Computed values

Formula & System & Method & Reacting Mo-C distance at the transition state (shorter of two) [Å] & Reacting Mo-C distance at the transition state (longer of two) [Å] & Reacting Mo-Mo distance at the transition state [Å] \\
\hline
clean (110) facet of Mo & reaction Mo(CO)6 → Mo(CO)5* + CO* at a full inhibitor layer of butanal (bound by butanal → C4H7O* + ½ H2; 5.9 per nm²), less one molecule per cell,, simulation cell cross-section 1.54 nm² & r²SCAN+rVV10 & 2.51 & 2.91 & 5.05 \\